r²SCAN+rVV10 gives tetragonal HfPbO$_{4}$ [I4$_{1}$/a, #88] a heat of formation of -2.40 eV/atom.
r2SCAN meta-GGA gives a (110) slab of triclinic Sn$_{7}$Be$_{8}$CAs$_{12}$P$_{4}$ [P1, #1] (remark: may be polar) a specific surface energy of 0.78 J/m^2.